First-principles data

crystal	space group	system	method	remark	result
tetragonal ordered Zr0.25Ti0.75O2	P-4m2	neutral interstitial Ti, 48-site supercell	optPBE-vdW	doubtful: the moment doesn't fit the electron count, so bands are partly filled on this k-mesh	net spin moment of the cell 1.241 μB; largest spin moment on one atom 0.212 μB
rhombohedral ordered CaMg1.5Zn0.5	R-3m	neutral O in an interstitial position, 24-site supercell	BEEF-vdW	-	density of states within about 0.4 eV of the Fermi level 0.593 states/eV per atom
Ni3In7	Im-3m	neutral In interstitial, 40-atom cell, Ni-rich	r²SCAN	-	formation energy 2.15 eV
PdAuSb2	P-3m1	(10-10) surface, 3.7 Å film	MS-B86bl	-	work function 4.81 eV
NbW3Se8	Pmm2	Cl substituting for Se (site 2 of 4), 1 in 16	rev-vdW-DF2	-	substitution energy 0.34 eV
(110) tetragonal Zr2Sn surface	I4/mmm	t_film = 13.1 Å	r²SCAN	-	density of states within about 0.2 eV of the Fermi level 1.137 states/eV per atom
orthorhombic SrTe2	Pnma	-	HSE	-	calculated widest gap near the Fermi level 0.923 eV; calculated gap between filled and empty levels 0.923 eV
(110) tetragonal Sc5GeTe4 surface	I4/m	t_film = 12.9 Å	optPBE-vdW	-	density of states within about 0.2 eV of the Fermi level 0.702 states/eV per atom
Nb3MoN4	P-6m2	-	MS2	-	density of states within about 0.4 eV of the Fermi level 0.333 states/eV per atom
monoclinic HfSn2S4Se2	C2/m	ultrathin sheet, 3-layer stack	r²SCAN+rVV10	-	electron affinity 5.57 eV
(100) orthorhombic ordered Sn0.5Ge0.5S0.5Se0.5 surface	Pmmn	t_film = 4.0 Å	LDA	doubtful: it includes the strain energy of another functional's geometry	surface energy 0.39 J/m2
(100) tetragonal WRhPt surface	I4mm	t_film = 4.1 Å	MS-PBEl	-	work function 4.49 eV
trigonal CrSCl	P3m1	-	PBEsol+SOC	-	magnetic moment 1.00 μB/atom
cubic HfPtNiZn	F-43m	-	LDA	-	formation energy -0.66 eV/atom
tetragonal La2Y4Sn3O2	I4/mmm	neutral O vacancy, 33-site supercell	WC	doubtful: the average over energy may be far from the value at the Fermi level itself, and can even change the other way	density of states within about 0.4 eV of the Fermi level 0.638 states/eV per atom
tetragonal TaVW4	P4/mmm	-	MACE-MPA-0 (machine-learned potential)	-	bulk modulus 321 GPa
monoclinic Fe5Pt2Ni5	C2/m	-	GGA-PBEsol	-	magnetic moment 1.43 μB/atom
(10-11) rhombohedral Ca4S3 surface	R-3m	t_film = 6.8 Å	r²SCAN	-	mean distance to the nearest neighbour 2.646 Å; distance between the film's outermost nuclei 6.336 Å; shortest distance between two atoms 2.563 Å
orthorhombic Sc4CSe3	Cmmm	neutral Sc vacancy (12-fold site), 32-site supercell	GGA-PBEsol	-	density of states within about 0.4 eV of the Fermi level 0.321 states/eV per atom
monoclinic Ba2AlTe4	P21/m	-	r²SCAN	doubtful: the k-points may have missed a band edge, or a crossing of bands	density of states within about 0.4 eV of the Fermi level 0.033 states/eV per atom
trigonal ScInCr2O8	P-3m1	-	SevenNet-l3i5 (machine-learned potential)	-	volume 17.3 Å³/atom
cubic MgZr3N	Pm-3m	substitutional Bi on the Zr site, 1 of 24 replaced	LDA	-	density of states within about 0.4 eV of the Fermi level 0.656 states/eV per atom
orthorhombic Ca2Cu4AlGe3	C222	substitutional Au on the Cu site (site 3 of 3), 1 of 12 replaced	HSE	-	density of states within about 0.4 eV of the Fermi level 0.324 states/eV per atom
(110) orthorhombic Ni2VP3 surface	Pmc21	t_film = 9.0 Å	GGA-PBEsol	-	surface energy 1.38 J/m2
tetragonal Sc4HfNi5	P4/mmm	-	GGA-PBEsol	-	calculated band gap 0.00 eV
CdHg6SeTe4S2	Cm	-	Stillinger-Weber (force field)	-	bulk modulus 49 GPa
orthorhombic Hf3Ga3Al4Tl2	F222	-	r²SCAN	-	volume 18.3 Å³/atom
Sc4Ga2O	-	(100)-oriented film, film thickness ~8 Å, plane indexed on the ordered lattice	r²SCAN	-	calculated band gap 0.00 eV
β-GaS	P63/mmc	Zn substituting for S, 25% Zn	r²SCAN+rVV10	-	mean distance from the doped site to its 3 nearest neighbours 2.448 Å; change in volume per atom -3.675 %
(100) monoclinic ordered Hf0.5Ti0.5Ni surface	P21/m	t_film = 4.7 Å	r²SCAN	-	work function 3.96 eV
Hg2SeTe	I-42d	(110) surface, 4.5 Å film	HSEsol	-	ionization potential 5.68 eV
trigonal Y3ZnAl2	P-3m1	-	LDA	doubtful: it includes the strain energy of another functional's geometry	formation energy -0.41 eV/atom